Calculated properties

Compound & Symmetry & Theory & Result \\
\hline
Ta7Te12 & C2/m & r2SCAN+rVV10 & mean Ta Bader volume 16.4 Å³; mean Te Bader volume 31.7 Å³ \\
AlPS4 & I-4 & r2SCAN shifted to the HSE06 gap & refractive index at 589 nm (E ⊥ c) 2.32; index of refraction for c-polarized light (589 nm) 2.27 \\
Rb2KGaAs2 & Ibam & r2SCAN+rVV10 & electron effective mass m_n* (density of states) 0.16 m_e; N_c at 300 K 1.6e+18 per cm³; gap to the next-higher conduction band 0.99 eV; hole effective mass 1.4 m_e; hole density-of-states effective mass 2.3 m_e; N_v at 300 K 8.7e+19 per cm³ \\
Na2AgNbS4 & I-42m & r2SCAN shifted to the HSE06 gap & calculated absorption onset energy minus bandgap 0.19 eV; optical absorption edge at 10 μm⁻¹ (direct transitions only) 2.64 eV; direct absorption coefficient at 589 nm 0.00 per μm; theoretical maximum power conversion efficiency of a 0.5 μm thick solar cell from direct absorption 13.2 % \\